Simulation summary

formula & system & functional & maximum restoring force on the I atom [eV/Å] & vertical rise Δz of I at maximum force [Å] & polar angle of the outgoing velocity as the I comes free [°] & in-plane kinetic energy of I on leaving the surface [eV] & kinetic energy in the slab upon escape of the iodine atom [eV] & maximum substrate atom displacement at the moment of I escape [Å] \\
\hline
(100) face of silicon, 2×1 reconstructed and covered with one hydrogen per dimer atom, after 1.7 hydrogen atoms per square nanometer are swapped for iodine & recoil ejection of I from the surface, kick along the outward normal to the I atom, which has 1 I-Si bond to the surface and is outermost, 1.18 nm² cell at 0 K, one trajectory after a recoil of 4.348 eV & r2SCAN molecular dynamics & 1.96 & 0.91 & 21 & 0.09 & 0.47 & 0.29 \\